Computed values

Within LDA, CuZn3Te4 (P-43m) (+2% biaxial strain in the (110) plane) is found to have a calculated band-gap energy of 0.0 eV. Within Hartree-Fock, CaTl2I4 (C2/m) (at 3 GPa) is found to have a calculated band-gap energy of 8.4 eV. Within DSH, LaScIn2O6 (R-3) (on the lattice of LaAlIn2O6) is found to have a calculated band-gap energy of 6.1 eV. Within r²SCAN, PtInSn (F-43m) is found to have a calculated band-gap energy of 0.0 eV. Within PBEsol, TaNbCN (P-6m2) is found to have a calculated band-gap energy of 0.0 eV. GaIn2AlN4 (I-4) was studied in AM05, where its calculated band-gap energy equals 1.1 eV. CaRhCu4 (F-43m) was studied in WC, where its calculated band-gap energy equals 0.0 eV. Within PBEsol, PbCd3S4 (Cm) is found to have a calculated band-gap energy of 1.3 eV.